crystal, space group, theory, absorption cross section per unit volume of a small sphere in water from 400 to 700 nm [μm²/μm³], absorption cross section per unit volume of a small sphere in water from 700 to 1350 nm [μm²/μm³]
BiAuCa, R3m, r²SCAN+rVV10, 13, 4.5